Computed values

formula & symmetry & case & functional & D(E) averaged from about 0.2 eV below to about 0.2 eV above E$_F$ [states/eV per atom] & E(ε) − E(0) [meV atom⁻¹] & mean in-plane stress σ$_∥$ (positive = tensile) [GPa] \\
\hline
TaNb$_2$WC$_4$ & Pmm2, orthorhombic & +1.5% (001) biaxial strain & GGA-PBEsol & 0.656 & 10.42 & 10.30 \\